DFT results

Within rev-vdW-DF2//r2SCAN+rVV10, the ligand transfer F* + Hacac → acac* + HF, which hands acac to a top Si atom (originally bonded to 3 O and 1 F) on α-cristobalite SiO2(101) with an F coverage of 4.9 nm⁻² (surface area of 1.63 nm² per cell) (remark: r2SCAN+rVV10 missed its lab check on barriers) is found to have an activation barrier relative to the adsorbed state of 1.21 eV, an E_TS − E_separated reactants of 0.76 eV and a transition-state energy relative to the adsorbed products of 0.35 eV. A free-standing 0.44 nm diameter [111] nanowire of cubic IrAl in Pm-3m, no. 221 (6-atom Al3Ir3 repeat unit) was studied in r²SCAN (remark: not checked against measurements; magnetic here, unlike the bulk, perhaps spuriously), where its energy per atom relative to the bulk crystal at 0 K equals 2.058 eV per atom and its effective surface energy γ_eff at 0 K (excess energy per nominal area) equals 2.73 J m⁻². MnP-type NiSi with Mn substituted on Ni sites at the (011) twin boundary (one solute per 0.66 nm² of GB, occupying the Ni site that is most compressed) was studied in r²SCAN (remark: not checked against measurements), where its solute segregation energy, referenced to a substitutional site in bulk NiSi (negative values favour segregation) equals 0.01 eV. Within r²SCAN, a carbon–carbon defect pair (CAl–CO) in alpha-Al2O3 in R-3c, no. 167 (in the q = +3 charge state) (remark: such values missed their lab check) is found to have an initial-state O 1s BE shift vs. pristine bulk (one atom, 3.1 Å from defect center) of 1.24 eV, an initial-state O 1s BE shift vs. pristine bulk (one atom, 3.5 Å from defect center) of 1.40 eV and an initial-state O 1s BE shift vs. pristine bulk (one atom, 3.7 Å from defect center) of 1.40 eV. Within rev-vdW-DF2, Al(acac)(CH3)2 adsorbed on Mo(110) (acac: acetylacetonate) (remark: some starts fell apart, so it may be short-lived) is found to have a longest carbon-oxygen bond length in the adsorbate of 1.43 angstrom and an internal C-H bond length of the adsorbate of 1.16 angstrom. an isolated pair of neutral N and Cd atoms (lowest electronic state found, relative to the separate atoms) was studied in scalar-relativistic CCSD(T) (remark: not checked against measurements), where its two-body interaction energy at 0.15 Å separation equals 11003.5 eV, its two-body interaction energy at 0.2 Å separation equals 6433.9 eV, its two-body interaction energy at 0.25 Å separation equals 4009.5 eV, its two-body interaction energy at 0.3 Å separation equals 2620.4 eV, its two-body interaction energy at 0.35 Å separation equals 1795.9 eV and its two-body interaction energy at 0.4 Å separation equals 1284.3 eV. vacancy-compensated antipolar Pbca-ZrO2 (12.5 cation% Al, 6.25 cation% Ge, 3.12% of O sites vacant) (fully relaxed, single Zr26Al4Ge2O62 SQS) was studied in r2SCAN+rVV10, where its ECN of Al equals 5.1, its average first-shell bond length of Al equals 1.904 angstrom, its ECN of Zr equals 6.5, its average first-shell bond length of Zr equals 2.136 angstrom, its ECN of Ge equals 4.3 and its average first-shell bond length of Ge equals 1.804 angstrom. Within DD-PBE0, an O vacancy in amorphous InGaZnO4 of low density (4.75 g/cm³) (remark: a learned potential made the glass; not checked against measurements) is found to have a standard deviation among sites of the thermodynamic charge transition level (+2/0) of 0.46 eV, a transition energy E(+2/0), standard deviation over sites, after any downhill jump in each charge state of 0.32 eV and a σ of the (+2/0) transition level over sites, same site for both charge states of 0.40 eV. Within r²SCAN, a Zn atom (bonded to 4 O at 1.95 to 2.00 Å) (the lower in coupling of 2 such) in indium zinc oxide (amorphous, 1 In per 5 Zn) (non-defective cell, melt-quench realization 1) (remark: such values missed their lab check; a learned potential made the glass) is found to have a ⁶⁷Zn NMR quadrupolar coupling parameter C_Q of 6.0 MHz and a quadrupolar asymmetry parameter η_Q of 0.35. Within r2SCAN-D4//ωB97X-D3(BJ), the gas-phase dissociative ionization e⁻ + ZrF3(NH2) → ZrF3 + NH2⁺ + 2 e⁻ (remark: not checked against measurements) is found to have a thermochemical threshold E_th(0 K) of 15.27 eV. F on O's site in cubic Sc2O3 in Ia-3 (in its lowest form at each charge) was studied in HSE06 (remark: not checked against measurements), where its defect relaxation volume in charge state +1 at E_F = E_VBM equals 1.3 Å3, its relaxation volume ΔV_rel of the +1 charge state, Fermi energy at the conduction band edge equals 2.6 Å3, its minimum dE_f/dε over defect orientations for biaxial tensile strain in the (001) plane, q = +1, E_F at the VBM equals -20 meV/%, its upper bound over defect orientations of the formation energy change per unit tensile biaxial strain in the (001) plane, charge +1, Fermi level at VBM equals -9 meV/%, its strain sensitivity of the defect formation energy under [110] uniaxial tensile stress, signed minimum over orientations (q = +1, Fermi level at VBM) equals -11 meV/% and its max. dE_f/dε over orientations (uniaxial stress ∥ [110], tensile ε > 0, q = +1, E_F = E_VBM) equals 4 meV/%. Migration of the nitrogen interstitial in hexagonal Hf in P6_3/mmc, no. 194 (approximately isotropic, value for the fastest direction, N2 gas at 1 bar, hypothetical dilute solid solution with no compound phases) was studied in RPBE + harmonic transition-state theory on rescaled r2SCAN geometries and vibrations (remark: the same calculation in r2SCAN missed its lab check on diffusivities; beyond the dilute limit, so only a formal value), where its log₁₀[Φ/(atoms m⁻¹ s⁻¹)] at 100 °C equals 30.7, its log₁₀[Φ/(atoms m⁻¹ s⁻¹)] at 400 °C equals 25.1 and its log₁₀[Φ/(atoms m⁻¹ s⁻¹)] at 800 °C equals 22.6.